Ta$_2$AcTlO$_7$ in P4/mmm
functional: r²SCAN
effective mass of electrons in the (001) plane: 0.38 m₀

V$_3$SnO$_8$ in Cm
functional: r²SCAN+U
electron effective mass along a direction 2° from the reciprocal axis c*: 3.0 m₀
electron effective mass along b: 3.9 m₀
electron effective mass at 2° from the a axis: 19 m₀

TaSr$_3$LiO$_6$ in R$\bar{3}$c
functional: r²SCAN
effective mass of electrons in the (001) plane: 1.5 m₀
m$_e$* along c: 0.77 m₀

Nb$_2$PS$_{10}$ in P2$_1$2$_1$2
functional: r²SCAN+rVV10
m$_e$* along c: 1.5 m₀
a-axis electron effective mass: 1.9 m₀
electron effective mass along b: 2.9 m₀

GaCoNaF$_6$ in P$\bar{3}$1c
functional: r²SCAN+U
effective mass of electrons in the (001) plane: 9.8 m₀

orthorhombic TlRbSO4 in Cmcm, no. 63
functional: r²SCAN
m$_e$* along c: 0.34 m₀
a-axis electron effective mass: 0.79 m₀
electron effective mass along b: 1.2 m₀

Tl3Fe2PaO6 in P-3m1
functional: r²SCAN+U
effective mass of electrons in the (001) plane: 1.2 m₀
m$_e$* along c: 1.0 m₀

SnPb$_4$Se$_5$ in R$\bar{3}$m
functional: r²SCAN+rVV10
effective mass of electrons in the (001) plane: 0.15 m₀
m$_e$* along c: 0.16 m₀